DFT results

Compound; Space group; lab value; Theory; Result
AlNiSc; Imma; -; r2SCAN; "theoretical density 4.71 g/cc; formation energy with respect to competing phases 17 meV atom⁻¹; E_coh per atom 4.71 eV/atom; DOS at EF 0.54 per eV per atom"
SiO2; Aea2; "SiO2 (amorphous, fused quartz glass): density = 2.2 g/cm³ (293 K); SiO2 (phase not stated): cohesive energy = 1864.9 kJ/mol (enthalpy of atomisation at 298 K)"; PBE; "theoretical density 2.56 g/cc; formation energy with respect to competing phases 47 meV atom⁻¹; E_coh per atom 6.34 eV/atom"
Ga3AuLa; I4mm; -; r2SCAN; "theoretical density 8.81 g/cc; E_coh per atom 3.90 eV/atom; DOS at EF 0.26 per eV per atom"
Ta2TlCsO6; P4mm; -; PBEsol; theoretical density 7.90 g/cc
Sr3PCl3; Pm-3m; -; r2SCAN; "theoretical density 3.04 g/cc; formation energy with respect to competing phases -12 meV atom⁻¹; E_coh per atom 4.16 eV/atom"
Sn3Ba; P63/mmc; -; r2SCAN; "theoretical density 6.34 g/cc; formation energy with respect to competing phases 27 meV atom⁻¹; E_coh per atom 3.45 eV/atom; DOS at EF 0.40 per eV per atom"
brannerite-type V2ZnO6; -; V2ZnO6 (C2): density = 4350 kg/m³; r2SCAN; "theoretical density 4.36 g/cc; formation energy with respect to competing phases 1 meV atom⁻¹; E_coh per atom 5.43 eV/atom"
C3N3Cl9; R3; -; r2SCAN+D4; "theoretical density 1.72 g/cc; formation energy with respect to competing phases 156 meV atom⁻¹"
Fe7W6; R-3m; -; r2SCAN; "theoretical density 14.41 g/cc; formation energy with respect to competing phases 129 meV atom⁻¹; E_coh per atom 6.06 eV/atom; DOS at EF 0.90 per eV per atom"
TaSiAs; P4/nmm; -; PBE; "theoretical density 9.64 g/cc; formation energy with respect to competing phases -35 meV atom⁻¹; E_coh per atom 5.73 eV/atom; DOS at EF 0.26 per eV per atom"
CdLiBO3; P-1; density = 4.5 g/cm³ (α, triclinic); r2SCAN; "theoretical density 4.50 g/cc; formation energy with respect to competing phases -18 meV atom⁻¹; E_coh per atom 5.04 eV/atom"
Rb2CrO3; C2/m; -; r2SCAN+U; theoretical density 3.89 g/cc
CrLiO2; Cmc21; -; r2SCAN; "theoretical density 4.26 g/cc; formation energy with respect to competing phases 32 meV atom⁻¹; E_coh per atom 5.08 eV/atom"
V2Cs6Br5F7; P4/mmm; -; r2SCAN+U; "theoretical density 4.45 g/cc; formation energy with respect to competing phases 34 meV atom⁻¹"
YCrO4; I41/amd; -; PBE+U; theoretical density 4.20 g/cc
Fe2RbP4; I4/mmm; -; r2SCAN; "theoretical density 4.27 g/cc; formation energy with respect to competing phases 215 meV atom⁻¹; E_coh per atom 3.65 eV/atom; DOS at EF 0.46 per eV per atom"
CeLi2N2; P-3m1; -; r2SCAN; "theoretical density 5.02 g/cc; formation energy with respect to competing phases -145 meV atom⁻¹; E_coh per atom 4.46 eV/atom"
CuGd2RbSe4; Cmcm; -; r2SCAN+rVV10; "theoretical density 6.12 g/cc; formation energy with respect to competing phases -25 meV atom⁻¹; E_coh per atom 4.79 eV/atom"
Fr3CrF5; P4/mbm; -; r2SCAN+U; "theoretical density 6.48 g/cc; formation energy with respect to competing phases 41 meV atom⁻¹"
K2LiAlH6; P-3m1; K2LiAlH6 (R-3m): density = 1.571 g/cm³; r2SCAN; "theoretical density 1.48 g/cc; formation energy with respect to competing phases 14 meV atom⁻¹; E_coh per atom 2.44 eV/atom"
Be18Co2Fe2Mo; Fd-3m; -; r2SCAN; "theoretical density 3.95 g/cc; E_coh per atom 4.16 eV/atom; DOS at EF 0.238 per eV per atom"
V2OCl2; I4/mmm; -; r2SCAN; "theoretical density 3.39 g/cc; formation energy with respect to competing phases 214 meV atom⁻¹; E_coh per atom 4.67 eV/atom"
VZnAgO4; Cc; -; r2SCAN; "theoretical density 4.81 g/cc; formation energy with respect to competing phases 44 meV atom⁻¹; E_coh per atom 4.68 eV/atom"
TiAsSe; C2/m; -; r2SCAN+rVV10; "theoretical density 6.32 g/cc; formation energy with respect to competing phases 22 meV atom⁻¹; E_coh per atom 4.56 eV/atom; DOS at EF 0.04 per eV per atom"
MoCu2O4; I41/amd; -; PBE; "theoretical density 4.29 g/cc; formation energy with respect to competing phases 11 meV atom⁻¹; E_coh per atom 4.97 eV/atom"
GaPd2Zr2Sb; R3m; -; r2SCAN; "theoretical density 7.94 g/cc; formation energy with respect to competing phases -45 meV atom⁻¹; E_coh per atom 5.02 eV/atom"
CoTaO4; I41md; -; r2SCAN; "theoretical density 8.22 g/cc; formation energy with respect to competing phases 65 meV atom⁻¹; E_coh per atom 6.30 eV/atom"
AgMnLi2P2; P42/mcm; -; r2SCAN; "theoretical density 4.01 g/cc; formation energy with respect to competing phases 84 meV atom⁻¹; E_coh per atom 3.17 eV/atom; DOS at EF 0.17 per eV per atom"
RhNpGe; Pnma; -; PBE; "theoretical density 12.12 g/cc; formation energy with respect to competing phases -37 meV atom⁻¹; E_coh per atom 5.37 eV/atom; DOS at EF 1.78 per eV per atom"
ZnB2S4; I-4; -; r2SCAN; "theoretical density 3.25 g/cc; formation energy with respect to competing phases 34 meV atom⁻¹; E_coh per atom 4.27 eV/atom"
Cu5Li2S5; P3m1; -; r2SCAN; "theoretical density 4.36 g/cc; formation energy with respect to competing phases 24 meV atom⁻¹; E_coh per atom 3.68 eV/atom; DOS at EF 0.51 per eV per atom"
NpLi2Se3; Cmmm; -; r2SCAN; "theoretical density 5.46 g/cc; formation energy with respect to competing phases -4 meV atom⁻¹; E_coh per atom 4.07 eV/atom"